1. Zn3S2Se (Cmc2_1, #36): DFT (PBEsol) ρ 4.644 g/cm3, mean NN distance 2.340 Å, lattice parameter a 11.54 Å, b-axis lattice constant 6.660 Å, c lattice constant 6.312 Å, avg. NN distance at the Zn site (4 neighbors) 2.360 Å
2. ordered Ca2Sb0.5As0.5 (P4/mmm, #123): r2SCAN meta-GGA ρ 3.210 g/cm3, mean NN distance 3.068 Å, lattice parameter a 5.059 Å, c lattice constant 7.217 Å, avg. NN distance at the Ca site (10 neighbors) 3.396 Å
3. Sn2La4Ca2CN (I4/mmm, #139): r2SCAN meta-GGA ρ 5.616 g/cm3, mean NN distance 2.743 Å, lattice parameter a 7.300 Å, c lattice constant 9.979 Å, mean bond length at the N site for 6-fold coordination 2.544 Å, mean bond length at the C site for 6-fold coordination 2.560 Å
4. ordered Al1.5Ga0.5CO (Fmm2, #42): HSE06 hybrid DFT ρ 3.770 g/cm3, mean NN distance 1.915 Å, lattice parameter a 6.561 Å, b-axis lattice constant 6.624 Å, c lattice constant 8.379 Å, mean bond length at the Al site for 4-fold coordination 1.927 Å
5. Tl2Ag2SeTe (P-6m2): r2SCAN meta-GGA ρ 8.097 g/cm3, mean NN distance 2.947 Å, lattice parameter a 4.682 Å, c lattice constant 8.979 Å, avg. NN distance at the Tl site (12 neighbors) 3.515 Å
6. In2Cu2Sb (P-3m1, #164): r2SCAN meta-GGA ρ 7.660 g/cm3, mean NN distance 2.711 Å, lattice parameter a 4.282 Å, c lattice constant 6.531 Å, avg. NN distance at the Cu site (7 neighbors) 2.762 Å
7. ordered K1.5Li0.5O (Pn-3m, #224): HSE06 hybrid DFT ρ 2.227 g/cm3, mean NN distance 2.664 Å, lattice parameter a 6.153 Å, mean bond length at the Li site for 4-fold coordination 2.664 Å, mean bond length at the K site for 4-fold coordination 2.664 Å
8. Cs2HgPbCl6 (Fm-3m): HSE06 hybrid DFT ρ 4.390 g/cm3, mean NN distance 2.935 Å, lattice parameter a 11.03 Å, avg. NN distance at the Hg site (6 neighbors) 2.673 Å
9. Ga4Ni4ScMgLa2 (C2/m, #12): DFT (PBEsol) ρ 6.724 g/cm3, mean NN distance 2.604 Å, lattice parameter a 15.57 Å, b-axis lattice constant 4.226 Å, c lattice constant 7.316 Å, lattice parameter β (conventional cell) 118.0 degrees
10. PbIr2Ge (P-6m2, #187): r2SCAN meta-GGA ρ 14.80 g/cm3, mean NN distance 2.620 Å, mean bond length at the Pb site for 6-fold coordination 2.736 Å, mean bond length at the Ge site for 6-fold coordination 2.581 Å
11. In2AlGaP2Sb2 (Pm): HSE06 hybrid DFT ρ 4.833 g/cm3, mean NN distance 2.518 Å, lattice parameter a 6.020 Å, b-axis lattice constant 4.240 Å, c lattice constant 8.504 Å, lattice parameter β (conventional cell) 90.01 degrees
12. RbK2F3 (Immm): DFT (PBEsol) ρ 2.928 g/cm3, mean NN distance 2.571 Å, lattice parameter a 3.725 Å, b-axis lattice constant 5.109 Å, c lattice constant 13.15 Å, avg. NN distance at the K site (5 neighbors) 2.553 Å
13. CuSe (Pmmn, #59): r2SCAN+D3(BJ) ρ 6.590 g/cm3, mean NN distance 2.394 Å, lattice parameter a 2.859 Å, b-axis lattice constant 3.907 Å, c lattice constant 6.431 Å, avg. NN distance at the Se site (4 neighbors) 2.507 Å; vs measured: CuSe (P63/mmc): density 5.99 g/cm³ (298 K)
14. SnTi3 (P4/mmm, #123): DFT (PBEsol) ρ 6.261 g/cm3, mean NN distance 2.906 Å, lattice parameter a 4.120 Å, c lattice constant 4.099 Å, avg. NN distance at the Ti site (12 neighbors) 2.908 Å; vs measured: SnTi3 (P63/mmc): density 6 g/cm³
15. Cu2InGa (P4/mmm): r2SCAN meta-GGA ρ 8.442 g/cm3, mean NN distance 2.649 Å, lattice parameter a 3.187 Å, c lattice constant 6.035 Å, avg. NN distance at the Cu site (13 neighbors) 2.852 Å
16. SrAs2Sc2O7 (R32, #155): r2SCAN meta-GGA ρ 3.391 g/cm3, mean NN distance 1.877 Å, lattice parameter a 5.501 Å, c lattice constant 24.64 Å, avg. NN distance at the As site (3 neighbors) 1.785 Å
17. ordered K2PtSe1.5S0.5 (C2, #5): r2SCAN meta-GGA ρ 5.139 g/cm3, mean NN distance 2.783 Å, lattice parameter a 10.34 Å, b-axis lattice constant 7.337 Å, c lattice constant 7.452 Å, lattice parameter β (conventional cell) 111.2 degrees
18. PbCu2Se2Te (Imm2, #44): r2SCAN meta-GGA ρ 6.605 g/cm3, mean NN distance 2.481 Å, lattice parameter a 4.145 Å, b-axis lattice constant 12.72 Å, c lattice constant 5.909 Å, avg. NN distance at the Pb site (4 neighbors) 2.869 Å
19. SnRhCo2Y2 (C2/m, #12): DFT (PBEsol) ρ 8.292 g/cm3, mean NN distance 2.700 Å, lattice parameter a 8.627 Å, b-axis lattice constant 5.330 Å, c lattice constant 5.325 Å, lattice parameter β (conventional cell) 122.2 degrees
20. Co2YBSi (I4mm, #107): r2SCAN meta-GGA ρ 6.340 g/cm3, mean NN distance 2.262 Å, lattice parameter a 3.705 Å, c lattice constant 9.377 Å, avg. NN distance at the Y site (16 neighbors) 2.948 Å
21. Ta2Se5 (Cmmm, #65): r2SCAN meta-GGA ρ 6.333 g/cm3, mean NN distance 2.502 Å, lattice parameter a 5.135 Å, b-axis lattice constant 15.53 Å, c lattice constant 4.977 Å, average distance from the Se site to its first coordination shell 2.540 Å
22. PbSi8C (R3m, #160): r2SCAN meta-GGA ρ 3.733 g/cm3, mean NN distance 2.260 Å, lattice parameter a 3.800 Å, c lattice constant 47.37 Å, avg. NN distance at the Pb site (4 neighbors) 2.566 Å
23. SnCuAu2 (P4/mmm, #123): r2SCAN meta-GGA ρ 13.71 g/cm3, mean NN distance 2.900 Å, lattice parameter a 4.150 Å, c lattice constant 4.051 Å, avg. NN distance at the Au site (12 neighbors) 2.911 Å
24. BiLi4Cs2Sb (Pmm2, #25): r2SCAN meta-GGA ρ 3.939 g/cm3, mean NN distance 3.027 Å, lattice parameter a 4.865 Å, b-axis lattice constant 7.602 Å, c lattice constant 7.116 Å, mean bond length at the Sb site for 6-fold coordination 2.822 Å
25. ScTi (Pmma): r2SCAN meta-GGA ρ 3.726 g/cm3, mean NN distance 2.931 Å, mean bond length at the Ti site for 12-fold coordination 3.070 Å, mean bond length at the Sc site for 12-fold coordination 3.104 Å
26. Zn3AuCa2 (R-3m, #166): r2SCAN meta-GGA ρ 6.633 g/cm3, mean NN distance 2.893 Å, lattice parameter a 5.448 Å, c lattice constant 13.83 Å, avg. NN distance at the Au site (6 neighbors) 2.790 Å
27. ordered Mo0.25W0.75Se2 (P-6m2, #187): r2SCAN+rVV10 ρ 7.846 g/cm3, mean NN distance 2.528 Å, lattice parameter a 6.599 Å, c lattice constant 7.179 Å, avg. NN distance at the Se site (3 neighbors) 2.529 Å
28. Ti2BaNaO6 (P4/mmm, #123): r2SCAN meta-GGA ρ 4.803 g/cm3, mean NN distance 2.128 Å, lattice parameter a 5.555 Å, c lattice constant 3.945 Å, avg. NN distance at the Ti site (6 neighbors) 1.967 Å
29. AlTlS2 (I-4m2, #119): r2SCAN meta-GGA ρ 5.303 g/cm3, mean NN distance 2.540 Å, lattice parameter a 3.662 Å, c lattice constant 13.80 Å, avg. NN distance at the Tl site (16 neighbors) 3.558 Å
30. AuRb4Cl3 (Cmmm, #65): r2SCAN meta-GGA ρ 3.560 g/cm3, mean NN distance 3.319 Å, lattice parameter a 9.513 Å, b-axis lattice constant 13.40 Å, c lattice constant 4.720 Å, avg. NN distance at the Cl site (6 neighbors) 3.330 Å
31. ZnSr3RbPAs2 (Pmm2, #25): r2SCAN meta-GGA ρ 3.423 g/cm3, mean NN distance 2.993 Å, lattice parameter a 4.572 Å, b-axis lattice constant 5.511 Å, c lattice constant 11.45 Å, avg. NN distance at the Sr site (4 neighbors) 3.053 Å
32. Cd5Mg2S7 (R3m, #160): HSE06 hybrid DFT ρ 4.013 g/cm3, mean NN distance 2.505 Å, lattice parameter a 4.119 Å, c lattice constant 70.55 Å, avg. NN distance at the S site (4 neighbors) 2.522 Å